Simulation summary

Sc2Hf2Zr [R-3m, no. 166] by HISS -> mean density of states in a window of roughly ±0.2 eV centred on E_F 1.060 states/eV per atom
NbW3(110) surface [Fm-3m, no. 225], 9.0 Å thick film by r²SCAN -> work function Φ 4.68 eV
KZnP(11-20) surface [P63/mmc, no. 194], 6.1 Å thick film by HSE -> ⟨d_NN⟩ 2.568 Å, extent of the slab's atomic coordinates along the surface normal 4.685 Å, minimum distance between any two atoms 2.205 Å
MgNi2Si2, (100)-oriented slab, ~11 Å thick, indexed on the ordered crystal's axes, outermost Mg replaced by In by GGA-PBEsol -> work function Φ 4.78 eV
NiAgCu2(100) surface [I4/mmm, no. 139], 5.6 Å thick film by LDA (remark: doubtful) -> mean density of states in a window of roughly ±0.2 eV centred on E_F 0.571 states/eV per atom
HfZr2N [Immm], (100) surface, 9.9 Å film by HSE -> mean density of states in a window of roughly ±0.2 eV centred on E_F 0.591 states/eV per atom
chalcopyrite zinc tin diphosphide [I-42d, no. 122], niobium at the tin position, substitution level 1/8 by r²SCAN -> lattice parameter a 5.637 Å, unit-cell edge length c 11.32 Å, doped-site bond distance d_avg, averaged over the 4 nearest neighbours 2.433 Å, relative change in volume per atom -0.470 %
Mg5Rh4In [P4/mmm, no. 123] by GGA-PBEsol -> bulk modulus K 91 GPa
In5N4P(11-20) surface [R3m, no. 160], 3.6 Å thick film by HSE -> calculated E_g^dir 2.207 eV
Al4HfZr2C6 [R3m, no. 160] by GGA-PBEsol -> mean density of states in a window of roughly ±0.4 eV centred on E_F 0.151 states/eV per atom
Hg2SSe [P3m1], neutral Hg vacancy (next to 3 S and 1 Se), 36-atom cell, from the pure elements by GGA-PBEsol -> E_form 2.02 eV
Mg3Cd3Zn2S8 [P-4, no. 81], beryllium at the magnesium position (site 1 of 2), substitution level 1/6 by r²SCAN+D3(BJ) -> substitution energy E_sub 1.16 eV
VMoRu6 [Amm2, no. 38] by HISS -> mean density of states in a window of roughly ±0.4 eV centred on E_F 0.905 states/eV per atom
MgMn6Sn6 [P6/mmm], Si substituting for Sn (site 1 of 3), 5.56% Si by r²SCAN -> mean density of states in a window of roughly ±0.4 eV centred on E_F 0.523 states/eV per atom, spin polarisation near the Fermi level -12.88 %, total magnetic moment per cell 48.51 μ_B, largest local spin magnetic moment μ_spin 2.921 μ_B
Mg2Cd3Se3Te2 [Cm, no. 8] by vdW-DF-C09 -> calculated widest gap in the density of states around E_F 0.417 eV, calculated gap between the highest occupied and lowest unoccupied levels 0.417 eV
Rh4InSn6 [I-42m], (001) surface, 14.5 Å film by HISS (remark: doubtful) -> mean density of states in a window of roughly ±0.2 eV centred on E_F 0.277 states/eV per atom